## CsRb$_2$CaH$_5$ (space group Immm)
r2SCAN+rVV10 results
mass density: 2.80 g/cm3
energy relative to competing phases: 12 meV/atom
atomization energy per atom: 2.23 eV atom⁻¹

## RbHf$_3$N$_4$ (space group P6$_3$mc)
r2SCAN meta-GGA results
mass density: 10.21 g/cm3
atomization energy per atom: 6.42 eV atom⁻¹
DOS at E$_F$: 0.19 per eV per atom

## BeCN2 (space group Pbcm)
r2SCAN meta-GGA results
mass density: 2.19 g/cm3
energy relative to competing phases: 10 meV/atom
atomization energy per atom: 5.84 eV atom⁻¹

## Sc$_{17}$Co$_{15}$ (space group Fm$\bar{3}$m)
r2SCAN meta-GGA results
mass density: 5.37 g/cm3
energy relative to competing phases: 40 meV/atom
atomization energy per atom: 4.59 eV atom⁻¹
DOS at E$_F$: 0.36 per eV per atom